crystal & space group & method & ΔH_f [eV/atom] \\
\hline
WTi2Si6 & C222 & r2SCAN & -0.47 \\